## amorphous InGaZnO4, Zn atom (bonded to 4 O; 2.53 Å from the defect) at interstitial H (charge +1; as a hydroxyl; nearest metals Zn at 2.5 Å, In at 2.6 Å, Ga at 3.0 Å, In at 3.0 Å and In at 3.2 Å)
DFT-r2SCAN results
remark: such values missed their lab check; a learned potential made the glass; includes a lasting rearrangement of the glass
⁶⁷Zn quadrupole coupling C_Q (eQV_zz/h): 26.6 MHz
asymmetry parameter of the nuclear quadrupole interaction: 0.59